Computed values

Within r²SCAN, the (11-20) facet of SrPdGa2 (#166) (film 4.3 angstroms in thickness) is found to have a density of states within about 0.2 eV of the Fermi level of 0.533 states/eV per atom. Within r²SCAN, the (11-20) facet of TiCoSi4 (#166) (film 7.2 angstroms in thickness) is found to have a density of states within about 0.2 eV of the Fermi level of 0.612 states/eV per atom.